{"formula": "AlIr", "sg": "Pm-3m", "case": "Br bound to the Al vacancy", "xc": "r2SCAN meta-GGA", "remark": "not checked against measurements; the real crystal is probably full of vacancies, unlike this ideal one; the small cell strains the interstitial, raising its energy", "base-10 logarithm of the number of vacancies per host atom needed to bind half of the bromine atoms at 100 °C": -72.6, "base-10 logarithm of the number of vacancies per host atom needed to bind half of the bromine atoms at 400 °C": -40.1, "base-10 logarithm of the number of vacancies per host atom needed to bind half of the bromine atoms at 800 °C": -25.0}
{"formula": "TaN", "sg": "P-62m", "case": "Br bound to the N vacancy", "xc": "r2SCAN meta-GGA", "remark": "not checked against measurements; the small cell strains the interstitial, raising its energy", "base-10 logarithm of the number of vacancies per host atom needed to bind half of the bromine atoms at 100 °C": -48.5, "base-10 logarithm of the number of vacancies per host atom needed to bind half of the bromine atoms at 400 °C": -26.8, "base-10 logarithm of the number of vacancies per host atom needed to bind half of the bromine atoms at 800 °C": -16.8}
{"formula": "TiSi2", "sg": "Cmcm", "case": "Br trapped at a vacancy of Si, the lowest of the inequivalent Si sites", "xc": "PBEsol on rescaled r2SCAN geometries", "remark": "not checked against measurements; the lowest interstitial has a host atom off its site, which may take a high barrier to reach; includes the vacancy's move to another kind of site", "base-10 logarithm of the number of vacancies per host atom needed to bind half of the bromine atoms at 100 °C": -73.4, "base-10 logarithm of the number of vacancies per host atom needed to bind half of the bromine atoms at 400 °C": -40.7, "base-10 logarithm of the number of vacancies per host atom needed to bind half of the bromine atoms at 800 °C": -25.6}